First-principles data

Task: estimate the r2SCAN on HSE06 geometries result for cobalt on the zirconium site (Co_Zr) in monoclinic zirconium(IV) oxide in P21/c, #14 (charge 0, spin 5/2, about C1 symmetry, nucleus: O with 1 Co at 2.14 Å and 2 Zr at 2.26 to 2.29 Å, 2.14 Å from the atom with the most spin) (remark: in a test radical the isotropic part was over 25% off the all-electron value).
Answer: isotropic ¹⁷O hyperfine coupling a -27.9 MHz and axial ¹⁷O hyperfine coupling b (A∥ = a + 2b) -21.0 MHz

Q: What does PBEsol on HSE06 geometries give for the titanium-oxygen pair (Ti_Hf–O_i) in orthorhombic HfO2 (hafnium(IV) oxide) in Pca21, #29 (charge -1, spin 1/2, about C1 symmetry, nucleus: O with 2 Hf at 2.02 to 2.10 Å and 1 Ti at 2.14 Å, 4.0 Å from the atom with the most spin) (remark: this charge is never the stable one; the electron may be partly the host's own)?
A: The isotropic ¹⁷O hyperfine coupling a is -4.61 MHz, the axial ¹⁷O hyperfine coupling b (A∥ = a + 2b) is -8.63 MHz, the quadrupole coupling eQVzz/h of ¹⁷O is 2.03 MHz and the net spin on the atom (in its Voronoi cell) is 0.053 electrons.